First-principles data

## an O vacancy holding one H in amorphous In-Ga oxide (In:Ga = 1:5), charge +1, with H bonded to Ga at 1.59 Å, Ga at 1.87 Å, and 2.28 Å from the nearest O
r2SCAN results
remark: a learned potential made the glass; this method's wavenumbers just missed their lab check
highest harmonic wavenumber of H: 1877 cm-1
Bader charge of H: -0.47 e

## single H substituting for one O in amorphous In–Ga oxide of composition In:Ga = 1:1, H attached to In (1.88 Å) and a second In (2.00 Å), 2.58 Å from the closest O, charge state q = +1
r2SCAN results
remark: a learned potential made the glass; this method's wavenumbers just missed their lab check
highest harmonic wavenumber of H: 1273 cm-1
Bader charge of H: -0.42 e

## one H substituting for O in amorphous InGaZnO₄, H attached to In (1.71 Å) and a second In (2.33 Å), 2.25 Å from the closest O, charge state q = -1
r2SCAN results
remark: a learned potential made the glass; this method's wavenumbers just missed their lab check
highest harmonic wavenumber of H: 1840 cm-1
Bader charge of H: -0.37 e

## interstitial H in amorphous Ga-Zn oxide (Ga:Zn = 1:2), charge -1, with H bonded to Zn at 1.60 Å, Zn at 1.67 Å, and 2.58 Å from the nearest O
r2SCAN results
remark: a learned potential made the glass; this method's wavenumbers just missed their lab check
highest harmonic wavenumber of H: 1727 cm-1
Bader charge of H: -0.41 e

## interstitial H in amorphous Ga-Zn oxide (Ga:Zn = 1:1), charge -1, with H bonded to Zn at 1.64 Å, Ga at 1.77 Å, and 2.46 Å from the nearest O
r2SCAN results
remark: a learned potential made the glass; this method's wavenumbers just missed their lab check
highest harmonic wavenumber of H: 1552 cm-1
Bader charge of H: -0.45 e

## interstitial H in amorphous In-Ga-Zn oxide (In:Ga:Zn = 2:1:3), charge -1, with H bonded to In at 1.73 Å, and 2.32 Å from the nearest O
r2SCAN results
remark: a learned potential made the glass; this method's wavenumbers just missed their lab check
highest harmonic wavenumber of H: 1714 cm-1
Bader charge of H: -0.34 e

## interstitial hydrogen in amorphous indium gallium zinc oxide (In:Ga:Zn = 1:3:2), q = -1, H–Ga = 1.83 Å, H–In = 2.10 Å, nearest O at 2.35 Å from H
r2SCAN results
remark: a learned potential made the glass; this method's wavenumbers just missed their lab check
highest harmonic wavenumber of H: 1191 cm-1
Bader charge of H: -0.52 e

## an O vacancy holding one H in amorphous In-Ga oxide (In:Ga = 1:2), charge +1, with H bonded to Ga at 1.66 Å, In at 1.95 Å, and 2.70 Å from the nearest O
r2SCAN results
remark: a learned potential made the glass; this method's wavenumbers just missed their lab check
highest harmonic wavenumber of H: 1581 cm-1
Bader charge of H: -0.45 e